formula  symmetry  case  theory  largest shift of a host atom [Å]
SnTiBa₂O₆  Fm3̄m  Tiᵢ[0] center, 40-site supercell  r2SCAN  1.884
Zr2NiAu3Al2  P3m1  neutral C interstitial, 32-atom cell  r2SCAN  0.220
SnZn₄Au₃Ca₂  P4̄m2  Bᵢ[0] center, 30-site supercell  r2SCAN  1.472
KH  Fm-3m  neutral Cu interstitial, 32-atom cell  r2SCAN  0.750
Pd₃SrP  C2/m  Pᵢ[0] center, 30-site supercell  r2SCAN  1.384
MgSc2Zn  P4/mmm  neutral O interstitial, 32-atom cell  r2SCAN  0.446
B4PAs2Sb  Pmm2  neutral P interstitial, 64-atom cell  r2SCAN  1.012
SnCd₂Si₂O₈  C2/m  Oᵢ[0] center, 26-site supercell  r2SCAN  1.793